First-principles data

La2Sn2O7 (lanthanum stannate) [Fd-3m], Rh_Sn center, 1 in 8
functional: vdW-DF-C09
net spin moment of the cell: 1 μB
largest spin moment on one atom: 0.605 μB

Ba5Cr5O14 [P-3m1], Mo substituting for Cr (site 3 of 3), 1 in 5
functional: PBEsol
remark: not the ground state; doubtful: the cell isn't fully relaxed
net spin moment of the cell: 8 μB
largest spin moment on one atom: 2.218 μB

Sn3Ge2SiN8 [R3m], neutral N vacancy (site 4 of 4), 56-atom cell
functional: GAM
remark: doubtful: the moment doesn't fit the electron count, so bands are partly filled on this k-mesh
net spin moment of the cell: 0.750 μB
largest spin moment on one atom: 0.133 μB

Hf2FeIr [P4/mmm], Fe_Ir[0] center, 32-atom cell
functional: LDA
remark: doubtful
net spin moment of the cell: 5.717 μB

MnTe (manganese monotelluride) [I-4m2], Sb_Te center, 1 in 16
functional: vdW-DF-C09
remark: doubtful
net spin moment of the cell: 0.243 μB
largest spin moment on one atom: 4.133 μB

TiSi3O8 [C2], Va_Si[0] center (site 1 of 2), 24-atom cell
functional: TASK
net spin moment of the cell: 2 μB
largest spin moment on one atom: 0.759 μB

Fe4Al3Ge [P4/mmm]
functional: PBEsol
remark: doubtful
net spin moment of the cell: 7.066 μB

K2MnSe2 [Ibam], neutral H interstitial, 30-atom cell
functional: PBEsol
remark: not the ground state
net spin moment of the cell: 29 μB

La2FeAlO6 [C2/m], Mn_Fe center, 1 in 4
functional: SOGGA
remark: not the ground state; doubtful: the moment doesn't fit the electron count, so bands are partly filled on this k-mesh
net spin moment of the cell: 18.47 μB
largest spin moment on one atom: 3.923 μB

Ba3Ti2MnO9 [P-3m1], Va_O[0] center (next to 1 Mn and 1 Ti), 30-atom cell
functional: BLYP
net spin moment of the cell: 8 μB
largest spin moment on one atom: 3.469 μB

LiLa2RuO6 [P21/c], neutral Li-on-La antisite, 40-atom cell
functional: PBEsol
remark: not the ground state
net spin moment of the cell: 10 μB
largest spin moment on one atom: 1.415 μB

SrPtWO6 [P312], neutral F interstitial, 27-atom cell
functional: PBEsol
net spin moment of the cell: 1 μB
largest spin moment on one atom: 0.303 μB

LiLa2FeO6 [R-3], Pd substituting for Li, 1 in 4
functional: PBEsol
remark: not the ground state
net spin moment of the cell: 10.93 μB
largest spin moment on one atom: 2.094 μB

BaLaMn2S5 [P4/mmm], neutral S-on-Mn antisite, 36-atom cell
functional: HSEsol
remark: not the ground state
net spin moment of the cell: 27 μB
largest spin moment on one atom: 4.179 μB

YHBr2 [R3m], Va_H[0] center, 28-atom cell
functional: SCAN+rVV10
net spin moment of the cell: 1 μB
largest spin moment on one atom: 0.176 μB

Ga5Al2P4Sb3 [Cm], Ge_Sb center (site 2 of 3), 1 in 9
functional: r2SCAN+D3(BJ)-ATM
remark: doubtful
net spin moment of the cell: 0.471 μB
largest spin moment on one atom: 0.045 μB

CuInBrI3 [P1], Se substituting for I (site 3 of 3), 1 in 15
functional: r2SCAN
net spin moment of the cell: 1 μB
largest spin moment on one atom: 0.312 μB

Ca2B2SiO7 [P-42_1m], Bi_Ca center, 1 in 8
functional: AM05
net spin moment of the cell: 0.999 μB
largest spin moment on one atom: 0.397 μB

Cd5Zn2Te7 [R3m], Bi_Te center (site 5 of 7), 1 in 21
functional: LDA
remark: doubtful
net spin moment of the cell: 0.448 μB
largest spin moment on one atom: 0.116 μB

Ba2TlNbO6 [R-3], Va_Ba[0] center, 40-atom cell
functional: r2SCAN+rVV10
net spin moment of the cell: 2 μB
largest spin moment on one atom: 0.123 μB

ordered In0.5Ga0.5MnO3 [R3], Va_In[0] center, 40-atom cell
functional: TASK
net spin moment of the cell: 29 μB
largest spin moment on one atom: 3.930 μB

ordered MgS0.25Te0.75 [Pmn2_1], As_S center, 1 in 4
functional: r2SCAN
net spin moment of the cell: 1 μB
largest spin moment on one atom: 0.397 μB

Heusler FeCo2Ge, Zn_Co center, 1 in 16
functional: rMS-RPBEl
net spin moment of the cell: 46.12 μB
largest spin moment on one atom: 3.055 μB

zinc-blende gallium monophosphide, vanadium replacing Ga, 1 in 27
functional: DD-r2SCANH
net spin moment of the cell: 2 μB
largest spin moment on one atom: 1.865 μB